First-principles data

crystal; symmetry; case; theory; remark; result
1T-SnS2 monolayer, free-standing, with one top-side S point vacancy and one Ga atom; -; -; rev-vdW-DF2 on r2SCAN+rVV10 geometries; the same calculation in r2SCAN+rVV10 missed its lab check; "E_ads at the most favorable site, referenced to the isolated atom, positive for binding 3.23 eV; relative energy of the permeation transition state (reference: isolated atom) -1.26 eV; energy of the lowest-energy site referenced to the adatom on the pristine sheet -0.81 eV; saddle-point energy for permeation through the sheet, relative to an adatom on the pristine sheet 1.15 eV"
O-covered Mo(110) (0.50 ML, threefold sites, 2×1); -; "O atom (bonded to H and C; donating an H bond to O) of intact adsorbed acetylacetone (enol), adsorbate coverage of 0.89 per nm²"; RPBE ΔSCF on r2SCAN+rVV10 geometries; "its lab check passed, but had no case like this; at best metastable, as a reacted form is lower"; O 1s core-electron binding energy (CEBE) from EF on a scale anchored to one measured line 532.73 eV
Si(100)-(2×1), with one F on each dimer atom; -; etch step (*Si)2(*SiF)SiF + H2O(g) + H2O(g) → (*Si)2(*SiF)Si(OH) + HF(g) + H2O(g) (H2O replacing F, with a second H2O as the proton's relay), 1.18 nm² cell; HSE06-D3(BJ)//r2SCAN+rVV10 with a CCSD(T) cluster correction; "r2SCAN+rVV10 missed its lab check on barriers; the saddle covers only part of the step"; "activation energy from the adsorbed state 0.59 eV; TS energy relative to isolated reactants -0.40 eV; reverse barrier from the adsorbed products 0.27 eV; overall activation energy (maximum energy rise from any state to any later state, desorption included) 1.27 eV"
HfSiO4 (hafnium silicate); #141; interstitial ruthenium atom; DD-RSH-CAM; -; "nearest-neighbor Ru-O distance (charge state +5) 1.89 Å; nearest-neighbor Ru-O distance (charge state +4) 1.92 Å; nearest-neighbor Ru-O distance (charge state +3) 1.97 Å; nearest-neighbor Ru-O distance (charge state +2) 2.02 Å; nearest-neighbor Ru-O distance (charge state +1) 2.04 Å; nearest-neighbor Ru-O distance (charge state 0) 2.02 Å"
Mg_Si point defect in suspended monolayer MoSi2N4; -; -; DFT-HSE06; such sites, shapes and spins missed their lab check; "overall spin moment when the charge is -2 0.0 μ_B; Mg–N bond length to the nearest neighbor (q = -2) 1.95 Å; Bader net charge on magnesium in charge state -2 1.69 e"
monolayer SnTe in the SnS structure; -; in a form with the polar displacement along the diagonal, on its own relaxed lattice; DFT-r2SCAN; not checked against measurements; energy referenced to the polar state 7.56 meV per 4-atom cell
a-InGaZnO (In:Ga:Zn = 5:1:6) with one O atom replaced by F; -; on the oxygen site formerly bound to indium at 2.03 and 2.09 Å and to zinc at 2.05 and 2.44 Å, Fermi energy at the conduction band edge, with respect to ½F2 and ½O2; HISS; "a learned potential made the glass; not checked against measurements; one site in one model"; formation energy in charge state +1 -1.18 eV
clean Ru(0001); -; "reaction Me* + H* → CH4 (ligand's removal by adsorbed hydrogen; following CH4 → Me* + H*), 1.01 nm² supercell"; rev-vdW-DF2//r2SCAN+rVV10; not checked against measurements; "reaction energy to the separated products 0.54 eV; ΔE_rxn (adsorbed products, before desorption) 0.44 eV; desorption energy E_des (gaseous product) 0.09 eV"
diffusion of copper along the Σ3 (111)[1-10] symmetrical tilt grain boundary in face-centered cubic aluminum; -; -; DFT-PBEsol; the same calculation in r2SCAN missed its lab check; "Arrhenius activation energy for diffusion along [1-10], including any point-defect formation term 1.20 eV; Arrhenius activation energy for diffusion along [11-2], including any point-defect formation term 1.20 eV; activation energy difference relative to bulk diffusion, along the easiest direction -0.14 eV; Ea,gb(min) − Ea,bulk + ΔE_seg -0.13 eV"
rutile tin dioxide; -; nitrogen replacing oxygen, charge state -1, free-carrier scattering neglected, defect concentration 1 × 10²⁰ cm⁻³, directionally averaged; PBEsol (partly with r2SCAN force constants) + T-matrix and Boltzmann transport; "the same calculation in r2SCAN missed its lab check on dopants that give free carriers; the defect's scattering is probably a little low"; "κ_lat at room temperature with boundary scattering (L = 20 nm) 10.4 W/(m K); κ_lat at room temperature with boundary scattering (L = 100 nm) 19.3 W/(m K); κ_lat at room temperature with boundary scattering (L = 1000 nm) 29.6 W/(m K)"
a-InGaZnO (In:Ga:Zn = 1:1:2); -; "Zn atom (bonded to 3 O and 1 H; to 4 O without the defect; 1.77 Å from the defect) at an O vacancy holding one H (charge +1; as H on metal; the missing O was bonded to 1 Ga and 2 Zn; nearest metals Ga at 1.8 Å, Zn at 2.0 Å, Zn at 2.5 Å, Zn at 3.5 Å and Zn at 3.7 Å)"; DFT-r2SCAN; "such values missed their lab check; a learned potential made the glass"; "electric quadrupole interaction constant C_Q(⁶⁷Zn) -24.6 MHz; electric field gradient asymmetry parameter 0.62"
gaseous V(NMe2)4⁻; -; anion of: tetrakis(dimethylamido)vanadium; ωB97M-V//ωB97X-D3(BJ); -; lowest-energy spin multiplicity 3
β-Si3N4(0001) with 6.0 NH2 and 6.0 NH per nm²; -; "Si atom (in Cl2Si; bonded to 2 Cl, and to N of the surface) of the adsorbed product of the step N-SiCl3* + H → N-SiCl2* + HCl (earlier: SiCl4 binds at N-H and loses Cl as HCl), coverage 0.67 per nm²"; HSE06 ΔSCF on r2SCAN+rVV10 geometries; "not checked against measurements; the product may have lower forms; less sure, as electrons probably drifted into a level that the hole pulls down"; Si 2p3/2 chemical shift referenced to the silicon atom bonded to 4 Cl in the free SiCl4 molecule -3.74 eV
amorphous InGaZnO4 with a surface OH concentration of 6.9 per nm²; -; "reaction O-H* + O-Zr(C5H5)(NMe2)2* → (O)2Zr(C5H5)(NMe2)* + HNMe2 (later ligand exchange; following O-H* + ZrCp(NMe2)3 → O-Zr(C5H5)(NMe2)2* + HNMe2; the grafted Zr is bonded to two O of the surface), 1.16 nm² supercell"; HSE06-D3(BJ)//r2SCAN+rVV10; "not checked against measurements; may be largely strain; one patch of a glass that a learned potential made"; "reaction energy to the separated products 1.56 eV; ΔE_rxn (adsorbed products, before desorption) 0.25 eV; desorption energy E_des (gaseous product) 1.31 eV"
one Ir atom on free-standing monolayer 1H-MoS2 with a vacancy of one Mo and all its six S neighbours; -; where it lands; r2SCAN+rVV10; this method missed its lab check; distance from the sheet's mid-plane 0.00 Å
amorphous In-Zn oxide (In:Zn = 1:5); -; "O atom (bonded to 2 In and 2 Zn; 3.19 Å from the defect) at an O vacancy (charge 0; the missing O was bonded to 3 In and 2 Zn; nearest metals In at 1.5 Å, Zn at 2.2 Å, Zn at 2.3 Å, In at 2.6 Å and In at 2.6 Å)"; DFT-r2SCAN; "not checked against measurements; a learned potential made the glass; with the core hole its sign may differ"; "O 1s XPS binding energy shift (initial-state approximation) referenced to the mean of all O sites in the defect-free film 0.54 eV; O 1s binding energy shift without final-state effects, relative to the same atom in the absence of the defect 0.40 eV"
aqueous cleavage of the Si-B bond of Si(OH)3-BH3⁻ (a cluster model of boron-doped silicon) by water; -; adduct-free direct route in pure H₂O, 3 explicit waters in addition to the reactants; ωB97M-V/SMD//B3LYP-D4; this method missed its lab check; "effective activation Gibbs energy at 25 °C (maximum rise above the lowest preceding minimum, reactants included) 145.5 kJ mol⁻¹; log10(k_Eyring/s⁻¹) per bond at 25 °C in pure water -12.7"
amorphous In-Ga-Zn oxide (In:Ga:Zn = 2:2:1); -; In atom (bonded to 6 O at 2.12 to 2.63 Å), defect-free, quenched sample 4; r2SCAN with semicore states; "such values missed their lab check, which had only other elements; a learned potential made the glass"; ¹¹⁵In nuclear quadrupole coupling constant (C_Q) 315 MHz
m-hafnium oxide; -; lanthanum replacing hafnium adjacent to a vacancy on the oxygen sublattice, charge -2, spin 1/2, on the O site with 3 Hf at a mean 2.08 Å, about C1 symmetry, nucleus: Hf with 6 O at 2.13 to 2.44 Å, with the most spin; r2SCAN on HSE06 geometries; -; ∫(ρ↑ − ρ↓) dV over the atom's Voronoi cell 0.367 electrons
clean W(110); -; "MoCl5 adsorbed on a full inhibitor layer of diethyl sulfide (bound by Et2S → C2H5S* + C2H5*; 2.7 per nm²), surface cell area 1.48 nm²"; transition-state theory on optB88-vdW//r2SCAN+rVV10; "not checked against measurements; the inhibitors move aside, over an unknown barrier; with estimated vibrations"; "molecular desorption activation energy from the local Arrhenius slope at 400 °C 3.47 eV; base-10 logarithm of the rate constant for desorption of the intact molecule in s⁻¹ at 250 °C -14.7; base-10 logarithm of the rate constant for desorption of the intact molecule in s⁻¹ at 400 °C -7.3; base-10 logarithm of the rate constant for desorption of the intact molecule in s⁻¹ at 550 °C -2.6"
decomposition of adsorbed COOH to adsorbed CO and adsorbed OH on the Co(0001) surface; -; -; RPBE//rev-vdW-DF2; not checked against measurements; reaction energy relative to isolated adsorbed species, without coadsorbate interactions -0.93 eV
substitutional S on the Ru site at the Σ5(210)[001] symmetric tilt grain boundary of CsCl-type RuAl; -; solute coverage of 2.51 nm⁻²; r2SCAN + Landauer transport; "this method missed its lab check on pure metals' clean boundaries; may not be converged"; "solute-induced increase in specific grain boundary resistance 0.14 fΩ m²; area-specific resistance 1.95 fΩ m²; mean electron reflectivity 72.2 %; Landauer conductance per unit area 0.3711 ×10¹⁵ S/m²"
gas-phase reaction Zn(iBu)Cl → ZnHCl + Me2C=CH2; -; -; r2SCAN-D4//PBE0-D3(BJ); not checked against measurements; enthalpy change of the reaction at 298 K 95.5 kJ mol⁻¹
4H-silicon carbide; -; indium replacing silicon, 4H polytype, charge 0, spin 1/2, on the hexagonal site of Si, about C1 symmetry, nucleus: In with 4 C at 2.10 to 2.18 Å, part of the defect, 2.18 Å from the atom with the most spin; DFT-HSE06; -; "¹¹⁵In nuclear quadrupole coupling constant 335 MHz; asymmetry parameter η 0.25; ∫(ρ↑ − ρ↓) dV over the atom's Voronoi cell 0.044 electrons; s-orbital spin population in the atom's PAW sphere -0.009 electrons; integrated p spin density inside the atomic PAW sphere 0.056 electrons; Nd↑ − Nd↓ in the atom's PAW sphere 0.018 electrons"
single gas-phase pair of neutral K and Hg atoms; -; pair energy minus the sum of the isolated-atom energies, lowest state found; scalar-relativistic MP2; not checked against measurements; "interaction potential at an internuclear distance of 1 Å 169.4 eV; interaction potential at an internuclear distance of 1.1 Å 112.4 eV; interaction potential at an internuclear distance of 1.2 Å 76.04 eV; interaction potential at an internuclear distance of 1.3 Å 52.17 eV; interaction potential at an internuclear distance of 1.4 Å 36.29 eV; interaction potential at an internuclear distance of 1.5 Å 25.63 eV"
SiO2 with an amorphous structure; -; reaction Si-O + HCl → Si-Cl + H-O of one molecule with one Si-O bond, for cleavage of one 1.63 Å bond selected for a low transition-state energy, where the attacked Si has 4 O neighbors and the departing O has 2 Si neighbors, with an Si–O–Si angle of 122°; transition-state theory on r2SCAN+rVV10; "not checked against measurements; a learned potential made the glass; may be several orders of magnitude too high; the highest of 2 saddles; rough, as the saddle's unstable mode wasn't resolved; no tunnelling or back reaction"; "log10(k/s⁻¹) at 25 °C, with the molecule already next to the bond -9.1; log10(r/s⁻¹) for the per-bond rate r at 25 °C and an equilibrium gas pressure of 1 bar -9.1"
decomposition of adsorbed CHCHCHCHC to adsorbed CHCHCHC and adsorbed CH on the Rh(111) surface; -; -; r2SCAN+rVV10//rev-vdW-DF2; "not checked against measurements; the slab's lower magnetic state isn't used"; reaction energy relative to isolated adsorbed species, without coadsorbate interactions -0.03 eV
layered hexagonal GaN, held flat, with Hf substituted on 12.5% of cation sites and 4.17% of cation sites left vacant for charge compensation; -; zero stress, one Ga40Hf6N48 special quasirandom structure (SQS); DFT-PBEsol; not checked against measurements; energy relative to the wurtzite phase 287.6 meV per formula unit
a free-standing (001) film of 2 cation layers cut from polar orthorhombic (Pca21) ZrO2; -; polar axis c, with 1 × (OH⁻ added on the positive face and H⁺ added on the negative face) per 27 Å² cell; r2SCAN+rVV10; "not checked against measurements; it may have no barrier to the lower form; only metastable"; "mean bond length of oxygen with 2 cation neighbours on the negatively polarised face 1.99 Å; average Bader charge of O bonded to 2 cations at the negative polar face -1.23 e; mean bond length of oxygen with 3 cation neighbours on the negatively polarised face 2.15 Å; average Bader charge of O bonded to 3 cations at the negative polar face -1.34 e; mean bond length of oxygen with 4 cation neighbours on the negatively polarised face 2.17 Å; average Bader charge of O bonded to 4 cations at the negative polar face -1.33 e"
gas-phase reaction [InH3]2 → 2 InH3; -; -; ωB97M(2)//PBE0-D3(BJ); not checked against measurements; 298 K dissociation enthalpy 97.9 kJ mol⁻¹
clean Cu(111); -; "tricarbonyl(trimethylenemethane)ruthenium adsorbed on a full inhibitor layer of iodoethane (bound by EtI → C2H5* + I*; 2.7 per nm²), less one molecule per cell,, surface cell area 1.48 nm²"; r2SCAN+rVV10; not checked against measurements; E_ads of the molecule (negative = bound) -0.78 eV
regular Ga-O bond near the interface of Al2O3 on Ga-terminated GaAs(001); -; 0.6 Å into the amorphous Al2O3 from interface 1, the upper cation-terminated (001) face of GaAs against Al2O3, total charge 0, reaction: Ga-O + H2 → Ga-H + H-O; r2SCAN+rVV10 + transition-state theory with a kT/h prefactor; "one path at one site in one model; not checked against measurements"; "log10 of the ZPE-corrected forward rate constant in s⁻¹ at 125 °C 1.2; log10 of the ZPE-corrected forward rate constant in s⁻¹ at 400 °C 6.2; log10 of the ZPE-corrected reverse rate constant in s⁻¹ at 125 °C 9.0; log10 of the ZPE-corrected reverse rate constant in s⁻¹ at 400 °C 10.8"